Simulation summary

RuAl (CsCl-type) Σ9[1-10](221) STGB with P on Ru sites, solute coverage of 1.25 nm⁻² by PBEsol (remark: not checked against measurements) → segregation energy from the same sort of site in bulk RuAl (negative if bound) at the most stable site -1.84 eV